First-principles data

formula; symmetry; theory; result
CoIrGaAl; P4mm; DFT-r2SCAN; "quadrupole coupling size (Ir) 48.1 MHz; highest NQR line (Ir) 24.1 MHz"
IrNb6Ti12; R-3; DFT-r2SCAN; "quadrupole coupling size (Ir) 63.1 MHz; highest NQR line (Ir) 31.6 MHz"
IrZrGe; Pnma; DFT-r2SCAN; "quadrupole coupling size (Ir) 163 MHz; highest NQR line (Ir) 87.6 MHz"
Ir2MgY3; P4/mmm; DFT-r2SCAN; "quadrupole coupling size (Ir) 99.9 MHz; highest NQR line (Ir) 50.0 MHz"
CaLa3Ir; P-1; DFT-r2SCAN; "quadrupole coupling size (Ir) 568 MHz; highest NQR line (Ir) 285 MHz"
AuAc4NaO8; Cmmm; DFT-r2SCAN; "quadrupole coupling size (Au) 326 MHz; highest NQR line (Au) 163 MHz"
IrSrGe; P213; DFT-r2SCAN; "quadrupole coupling size (Ir) 404 MHz; highest NQR line (Ir) 202 MHz"
Au2CaP4; Fddd; DFT-r2SCAN; "quadrupole coupling size (Au) 1009 MHz; highest NQR line (Au) 508 MHz"
Ir2In2O7; Fd-3m; DFT-r2SCAN; "quadrupole coupling size (Ir) 165 MHz; highest NQR line (Ir) 82.5 MHz"
CsOsTaO6; Imma; DFT-r2SCAN; "quadrupole coupling size (Os) 300 MHz; highest NQR line (Os) 155 MHz"
AgIrLa2; Pnma; DFT-r2SCAN; "quadrupole coupling size (Ir) 259 MHz; highest NQR line (Ir) 145 MHz"
OsAgAc2O8; P-1; DFT-r2SCAN; "quadrupole coupling size (Os) 516 MHz; highest NQR line (Os) 265 MHz"